Calculated properties

gaseous V(vinyl)4⁺, triplet, rearranged, cation of: tetravinylvanadium
functional: ωB97X-D3(BJ)
Hirshfeld charge on the V atom: 0.31 e
Hirshfeld spin population on the V atom: 1.67

NbC (niobium carbide) (space group Fm-3m), scandium impurity atoms dissolved, chemical potentials bounded by the elemental phases or spontaneous vacancy formation, competing compounds not considered
functional: r2SCAN meta-GGA
remark: this method missed its lab check; this route is in doubt
equilibrium activation energy of diffusion by Nb vacancies, from its most stable site (Nb-rich): 8.22 eV
equilibrium activation energy of diffusion by Nb vacancies, from its most stable site (C-rich): 8.16 eV

amorphous InGaZnO4 quenched at 270 K/ps, Zn atom (bonded to 3 O; to 4 O without the defect; 1.91 Å from the defect) at an O vacancy with one H 4.6 Å away (charge +1; as H on metal; the missing O was bonded to 1 In and 3 Zn; the metals nearest to the vacant site are Zn at 1.9 Å, Zn at 2.3 Å, In at 2.6 Å, Zn at 2.9 Å and Ga at 3.2 Å)
functional: r2SCAN meta-GGA
remark: not checked against measurements; a learned potential made the glass; includes a lasting rearrangement of the glass; without the cell's charged background, about 0.2 eV higher per unit of positive charge; with the core hole its sign may differ
initial-state Zn 1s binding-energy shift (relative to its element's mean in the defect-free film): 0.54 eV
initial-state Zn 1s binding-energy shift (relative to the same atom without the defect): 0.73 eV

V_O–H complex near the a-Hf0.5Zr0.5O2/a-SiO2 interface, distance from interface 1 into the amorphous Hf0.5Zr0.5O2: 0.3 Å
functional: HSE06 hybrid DFT
remark: one site in one model; the passivant doesn't stay bonded at the defect; this method missed its lab check
isotropic Hf-177 hyperfine coupling of the atom with the most spin (charge state +2): 115.8 MHz

wurtzite Al0.67Sc0.33N(0001) thin-film capacitor with its top and bottom Mo(110) electrodes shorted together, 8 cation planes thick, ordered alloy with zigzag chains of the rarer cation, at -2% biaxial strain, bcc Mo strained to fit the film, abrupt single-domain model
functional: PBEsol with a finer k-mesh on r²SCAN+rVV10 geometries
remark: the same calculation in HSE06 missed its lab check; the electrode is strained by up to 6.3%
electron barrier (interface that the polarization points away from): 0.90 eV
electron barrier (interface that the polarization points toward): 1.50 eV
hole barrier (interface that the polarization points away from): 2.19 eV
hole barrier (interface that the polarization points toward): 1.59 eV

clean a-Al2O3 slab, C atom (in C2H5Zn; bonded to 3 H and C) of reacted ZnEt2 (split into C2H5Zn (on O) and C2H5 (on Al)), surface coverage 0.90 nm⁻²
functional: r²SCAN ΔSCF on r²SCAN+rVV10 geometries
remark: its lab check passed, but had no case like this; one small patch, and a learned potential made the glass; other products may be lower
core-level C 1s binding energy (from the vacuum level of the adsorbate-free surface, calibrated to one measured line): 290.13 eV

the gas-phase ligand exchange VOCl3 + SiH2I2 → VOCl2I + SiH2ClI
functional: transition-state theory with Eckart tunneling on ωB97M-V//ωB97X-D3(BJ)
remark: not checked against measurements
log10 of the rate constant in cm³ molecule⁻¹ s⁻¹ (100 °C, high-pressure limit): -29.5
log10 of the rate constant in cm³ molecule⁻¹ s⁻¹ (200 °C, high-pressure limit): -26.5
log10 of the rate constant in cm³ molecule⁻¹ s⁻¹ (300 °C, high-pressure limit): -24.6
log10 of the rate constant in cm³ molecule⁻¹ s⁻¹ (400 °C, high-pressure limit): -23.2

monoclinic HfO2(-111) hydroxylated to 2.3 bridged and 2.3 terminal OH groups/nm², C atom (bonded to O and Co; one of 6 alike) of intact adsorbed dicobalt hexacarbonyl tert-butylacetylene, surface coverage 0.76 nm⁻²
functional: r²SCAN on r²SCAN+rVV10 geometries
Bader charge of C (ground state): 1.04 e
range of the initial-state C 1s shifts over the like atoms (highest less lowest): 0.46 eV

diamond (carbon), point defect Na(C), charge -1, spin 1, about C2v symmetry, nucleus: Na with 12 C at 1.87 to 2.57 Å, part of the defect, 1.87 Å from the atom with the most spin
functional: DD-PBE0 on HSE06 geometries
remark: the isotropic part lacks core polarization
isotropic ²³Na hyperfine coupling a: -20.8 MHz
axial ²³Na hyperfine coupling b (A∥ = a + 2b): -17.7 MHz

protonolysis reaction TaBr5 + HN(CH3)2 → Ta(N(CH3)2)Br4 + HBr in the gas phase
functional: ωB97X-D3(BJ)
Ta-N distance (new bond in the first product): 1.90 Å
Ta-N Mayer bond order (new bond in the first product): 1.37
Hirshfeld charge on the Ta in the first product: 0.55 e
H-Br distance (new bond in the second product): 1.42 Å
H-Br Mayer bond order (new bond in the second product): 0.99

PH2* → PH* + H* on Rh(100)
functional: harmonic transition-state theory on optB88-vdW//rev-vdW-DF2
remark: the same calculation in rev-vdW-DF2 missed its lab check on barriers; the saddle is mainly another motion than the bond's breaking
log10 of the forward rate constant in s⁻¹ (200 °C): 12.0
log10 of the forward rate constant in s⁻¹ (300 °C): 12.1
log10 of the forward rate constant in s⁻¹ (400 °C): 12.1
log10 of the backward rate constant in s⁻¹ (300 °C, per site at unit coverages): 0.2

bare Ru(0001), band of the bend of CH bonded to two C and Ru (mixed with the C-C stretch of CH bonded to two C and Ru; the highest in wavenumber of 6 such; 2 modes per cell) at the reacting site after the step RuCp2 → C10H9Ru* + H* (RuCp2 dissociates at a C-H bond of a ring), 1.0 nm² cell
functional: r²SCAN+rVV10
remark: not checked against measurements; the product may have lower forms
infrared intensity (per cell, field normal to the surface): 0.4 km/mol

AlN(0001) surface precovered with 3/4 ML NH2 and 1/4 ML NH3 atop Al, with 2.0 HCl per nm² then adsorbed, periodic surface cell, 1.00 nm² in area
functional: HSE06//r²SCAN+rVV10
remark: a rebuilt layer, which a real surface needn't reach; the polar slab has an unscreened field
highest occupied level of the slab's upper half (relative to vacuum): -6.32 eV
lowest unoccupied level of the slab's upper half (relative to vacuum): -1.25 eV

low quartz (silica), S(O)-C(Si) associate, q = +1, S = 1/2, approximately C1 symmetry
functional: DD-PBE0 on HSE06 geometries
net spin on all the C atoms: 0.00 electrons
net spin on all the O atoms: 0.10 electrons
net spin on all the S atoms: 0.89 electrons
net spin on all the Si atoms: 0.01 electrons

hydroxylated monoclinic ZrO2(-111), with 4.5 bridging OH per nm², reaction O-H* + ZrBr4 → O-ZrBr3* + HBr (first ligand exchange), 1.33 nm² cell
functional: r²SCAN+rVV10
remark: not checked against measurements
adsorption energy before reaction (negative if bound): -3.12 eV
reaction energy (from the separated reactants to the separated products): -1.94 eV
reaction energy (from the separated reactants to the adsorbed products, before desorption): -2.66 eV
desorption energy of the gaseous product: 0.73 eV

gallium zinc oxide (amorphous, 1 Ga per 1 Zn), O atom (bonded to 1 Ga and 2 Zn at 1.81 to 1.98 Å) (the higher in coupling of 2 such), quenched, defect-free, sample ID 5
functional: r2SCAN meta-GGA
remark: such values missed their lab check; a learned potential made the glass
quadrupole coupling C_Q of ¹⁷O: 5.26 MHz
field-gradient asymmetry η: 0.13

gaseous Ti(MeCp)Br3, name: tribromo(methylcyclopentadienyl)titanium
functional: binary-encounter-Bethe (BEB) theory on G0W0 levels//ωB97X-D3(BJ)
remark: not checked against measurements
electron-impact ionization rate coefficient (Maxwellian electrons, kT = 2 eV): 1.1e-15 m³/s
electron-impact ionization rate coefficient (Maxwellian electrons, kT = 3 eV): 8.5e-15 m³/s
electron-impact ionization rate coefficient (Maxwellian electrons, kT = 5 eV): 5.1e-14 m³/s
electron-impact ionization rate coefficient (Maxwellian electrons, kT = 10 eV): 2.4e-13 m³/s

ZrSiO4 (zirconium silicate) (space group I41/amd), point defect Mo(i)
functional: DD-RSH-CAM
remark: a lower state may be missing; this method missed its lab check on levels
emission width at 300 K (hole capture at charge +2): 0.72 eV

the gas-phase protolysis SnHCl3 + H2 → SnH2Cl2 + HCl
functional: r²SCAN-D4//ωB97X-D3(BJ)
remark: the same calculation in ωB97M-V missed its lab check on activation energies
activation enthalpy at 298 K (from separated reactants, singlet path): 167.5 kJ/mol

gas-phase oxidative addition Rh(EtCp)(CO) + HI → RhH(EtCp)I(CO)
functional: collision theory for hard spheres 5 Å across
remark: not checked against measurements; no saddle was found, and the real rate may be far lower; may be far slower at low pressure
log10 of an upper bound on the rate constant in cm³ molecule⁻¹ s⁻¹ (100 °C, high-pressure limit): -9.6
log10 of an upper bound on the rate constant in cm³ molecule⁻¹ s⁻¹ (200 °C, high-pressure limit): -9.6
log10 of an upper bound on the rate constant in cm³ molecule⁻¹ s⁻¹ (300 °C, high-pressure limit): -9.5
log10 of an upper bound on the rate constant in cm³ molecule⁻¹ s⁻¹ (400 °C, high-pressure limit): -9.5

breaking of the zinc–oxygen bond by aqueous HF2⁻ in the Zn(OH)(H2O)2–OSn(OH)3 cluster model of indium, gallium, zinc or tin oxide (for example IGZO or ITO), microsolvated by 3 extra waters, 1 mol/L etchant, metal binds the entering ligand first
functional: ωB97M-V/SMD//B3LYP-D4
remark: this method missed its lab check; the metal has fewer neighbors than in many solids, so may react far more easily than its film; the metal may hold too few waters; ωB97M-V's barriers on metals are below measured ones; forms with a further bridge, which can be much lower, were left out
Gibbs energy barrier at 25 °C (largest rise from the reactants or any minimum reached first): 39.4 kJ/mol
log10 of the Eyring rate per bond in s⁻¹ (25 °C, 1 mol/L of etchant): 5.9

C on O's site with added H near the interface of amorphous HfO2 on amorphous InGa3Zn2O8, 1.9 Å into the amorphous InGa3Zn2O8 from interface 1
functional: TASK
remark: one site in one model; one charge is only metastable; the glass itself may hold the carrier; the passivant doesn't stay bonded at the defect; includes a wider rearrangement of the stack; its depth differs with its charge; the same calculation in HSE06 missed its lab check
transition level above valence band of amorphous InGa3Zn2O8 (+5/+4): 2.92 eV

zinc cluster (n = 5) on a bare InP(110) substrate, lowest-energy structure found, unreacted with the surface
functional: rev-vdW-DF2
remark: the same calculation in r2SCAN+rVV10 missed its lab check; the intact adatom is only metastable; the flat form isn't level
binding energy per atom against isolated adatoms (positive if bound): -0.02 eV
energy to detach one atom as an isolated adatom: -0.05 eV

4H-silicon carbide (space group P63mc), Ti(Si)-Be(Si) associate, most favourable atomic arrangement for each defect charge
functional: HSE06 hybrid DFT
remark: the spin is unsure; not checked against measurements
relaxation volume (charge 0): 4.0 Å³
slope of the formation energy with tensile biaxial strain in the (001) plane (charge 0): -152 meV/%
slope of the formation energy with tensile strain under uniaxial stress along [100] (charge 0, minimum over orientations): -70 meV/%
slope of the formation energy with tensile strain under uniaxial stress along [100] (charge 0, maximum over orientations): -40 meV/%

N,F-codoped tetragonal Hf0.5Zr0.5O2 (P42/nmc) with anion-site fractions of 3.12% N and 3.12% F, cell and ions relaxed to zero stress, single Hf16Zr16O60N2F2 SQS cell
functional: r²SCAN+rVV10
remark: not checked against measurements; the tetragonal cell is distorted, and is tetragonal only on average
mean optical permittivity: 4.93

diamond cubic silicon (space group Fd-3m), Si(i)-Bi(Si) associate, charge 0, spin 1/2, about Cs symmetry, nucleus: Si with 4 Si at 2.33 to 2.41 Å, 3.22 Å from the atom with the most spin, mean of 2 alike
functional: DD-PBE0 on HSE06 geometries
net spin on the atom (in its Voronoi cell): 0.019 electrons

Zn2SnO4 (zinc orthostannate) (space group P4122), point defect Mo(Zn), 4a site, CN = 6 (O), d_avg = 2.13 Å
functional: r2SCAN meta-GGA
distance from the Mo atom to its nearest neighbour, O (charge +4): 1.81 Å
displacement of the Mo atom from the lattice site (charge +4): 0.12 Å
distance from the Mo atom to its nearest neighbour, O (charge +3): 1.93 Å
displacement of the Mo atom from the lattice site (charge +3): 0.02 Å
distance from the Mo atom to its nearest neighbour, O (charge +2): 2.01 Å
displacement of the Mo atom from the lattice site (charge +2): 0.04 Å

bcc Mo Σ9 (221)[1-10] symmetrical tilt grain boundary containing W, on Mo sites, solute coverage 3.36 atoms/nm²
functional: r2SCAN meta-GGA
remark: the solute's site lies off the boundary plane
shortest W-Mo distance: 2.72 Å
Bader charge of the W solute: -0.15 e
expansion normal to the boundary, relative to the clean one: 0.00 Å

Ni solute at the Σ13(510)[001] symmetric tilt grain boundary of fcc Cu, segregant areal density 1.02 nm^-2
functional: DFT (PBEsol)
remark: the same calculation in r2SCAN missed its lab check; the solute's site lies off the boundary plane
segregation energy from its most stable site in bulk Cu (negative if bound) (most stable site): 0.01 eV

Si vacancy with N in place of C beside it near the interface of nitrided SiO2 on the polar faces of 4H-SiC, 3.2 Å from interface 1 into the 4H-SiC, Si-face (0001) 4H-SiC in contact with nitrided SiO2
functional: HSE06 hybrid DFT
remark: one site in one model; a broken-symmetry spin state; this method missed its lab check
transition level above valence band of 4H-SiC (0/-1): 1.51 eV

ordered Sc0.125Al0.875N (space group Cm), point defect Nb(Al), ordered compound, not a random alloy, Wyckoff site 2a, 4 × N at d_avg = 1.91 Å, Δμi = 0 for every element i (relative to the pure element)
functional: r²SCAN with HSE06 band edges
remark: not checked against measurements
formation energy with Fermi level in mid gap: 2.38 eV
most stable charge with Fermi level in mid gap: 2 e

CaF2(111), ligand transfer F* + BCl3 → Cl* + BFCl2, which hands Cl to a top Ca atom (originally bonded to 7 F), 1.52 nm² cell
functional: ωB97M-V//r²SCAN+rVV10
remark: not checked against measurements
energy of the most strongly bound state found (relative to the separated reactants): -2.10 eV
reaction energy (from the most strongly bound state found to the separated products): 1.29 eV